Computed values

We ran GGA-PBEsol on Cs3Ga3Sb2AsH3 (space group R3) (remark: doubtful) and found that its hole conductivity effective mass (directional harmonic mean) is 0.119 m_e.

When TiCuZnCd (space group Pmmm) (on the lattice of TiCuZnAl) is calculated with r2SCAN meta-GGA, the frequency of the lowest Γ-point optical mode (negative values denote imaginary frequencies) is 111.2 1/cm.

When monoclinic Rb4HFBr2 (space group #10) is calculated with HSE06 hybrid DFT, the calculated band gap is 4.8 eV.

We ran HSE12s on EuB<sub>2</sub> (space group I4/mmm) (in the EuC<sub>2</sub> lattice) and found that its near-Fermi-level density of states (DOS, window half-width ≈ 0.2 eV) is 0.234 states/eV per atom, its spin polarisation of the electronic states near the Fermi level is -38.19 % and its largest single-site spin moment (m<sub>max</sub>) is 6.169 μB.

We ran HISS on PdGaAl (space group F-43m) and found that its calculated band gap is 0.0 eV.

When HgZnCd<sub>2</sub>Te<sub>4</sub> (space group Pmm2) is calculated with PET-OMAD-S (machine-learned potential), the bulk modulus B<sub>0</sub> is 42 GPa.

When LaRh2PtB (space group P4/mmm) is calculated with r²SCAN-L, the volume per atom is 16 A^3/atom.

We ran PBEsol+D3 on Rb<sub>4</sub>AuHCl<sub>2</sub> (space group P2/m) and found that its volume per atom is 34 A^3/atom.